Simulation summary

rhombohedral Sn2HfS3Se3 (R3, No. 146), 2D form, 3 layers by DFT-LDA (remark: doubtful: the gap is so narrow that the bands may be crossed or inverted) => computed E_g 0.14 eV